Calculated properties

Sn4SeS3Te4, sheet
functional: MACE-MPA-0 (machine-learned potential)
formation enthalpy: -0.23 eV per atom